Computed values

1. initially bare Nb(110), after adsorbing 19.6 H per nm², 0.92 nm² cell: rev-vdW-DF2//r²SCAN+rVV10 (remark: r2SCAN+rVV10 missed its lab check on level shifts) electron work function 4.53 eV, ΔWF vs. unmodified surface -0.19 eV
2. initially bare Ir(100), after adsorbing 0.9 Br per nm², 1.18 nm² cell: RPBE//r²SCAN+rVV10 (remark: r2SCAN+rVV10 missed its lab check on level shifts) electron work function 5.10 eV, ΔWF vs. unmodified surface -0.30 eV